Calculated properties

Task: estimate the r²SCAN result for PdAu$_{6}$Sn (space group I4/mmm).
Answer: bulk modulus 143 GPa

Task: estimate the r²SCAN result for TiAgGe$_{2}$ (space group P4/nmm) (on the lattice of HfAgGe2).
Answer: bulk modulus 82 GPa

Task: estimate the PET-OMAD-S+D3(BJ) (machine-learned potential) result for ZnSb$_{2}$Te (space group R3m).
Answer: bulk modulus 43 GPa

Q: What does PET-OMat-S (machine-learned potential) give for InGa3As2Sb2 (space group Pmm2)?
A: The bulk modulus is 48 GPa.

Task: estimate the PET-OMAD-S (machine-learned potential) result for BeAsP (space group Pna2$_{1}$).
Answer: bulk modulus 74 GPa

Task: estimate the PET-MAD-S 1.6+D3(BJ) (machine-learned potential) result for Mg2Cd2Se3Te (space group C2).
Answer: bulk modulus 46 GPa

Task: estimate the MACE-MPA-0 (machine-learned potential) result for KUCuTe$_{3}$ (space group Cmcm).
Answer: bulk modulus 22 GPa

Task: estimate the PET-OMat-S (machine-learned potential) result for Li2GeTe3 (space group Imm2).
Answer: bulk modulus 22 GPa

Q: What does LDA give for ordered Sn$_{0.5}$Ge$_{0.5}$ (space group P6$_{3}$mc)?
A: The bulk modulus is 56 GPa.

Q: What does PET-OMat-S (machine-learned potential) give for BaAu$_{2}$ (space group Cmmm)?
A: The bulk modulus is 44 GPa.

Q: What does PBEsol give for K$_{2}$CdPb (space group Cmcm)?
A: The bulk modulus is 14 GPa.

Q: What does r²SCAN+D3(BJ) give for Nb3VSe8 (space group P-6m2)?
A: The bulk modulus is 44 GPa.

Q: What does SevenNet-l3i5 (machine-learned potential) give for KGaPbS4 (space group I-4)?
A: The bulk modulus is 17 GPa.

Task: estimate the r²SCAN result for TaCo2Al3 (space group P4/mmm).
Answer: bulk modulus 185 GPa

Q: What does PET-MAD-S 1.6 (machine-learned potential) give for ordered Cd$_{0.2}$Hg$_{0.6}$Mg$_{0.2}$Se (space group Imm2)?
A: The bulk modulus is 47 GPa.

Task: estimate the PBEsol result for Ag$_{5}$Al$_{6}$ (space group Immm) (on the lattice of Ir5Al6).
Answer: bulk modulus 204 GPa